First-principles data

At the HSE06 level, Cs2NaInBr5Cl (I4mm) (remark: doubtful: it includes the strain energy of another functional's geometry) shows an energy of mixing from Cs2NaInCl6 and Cs2NaInBr6 in the Fm-3m structure of 2.041 meV/atom.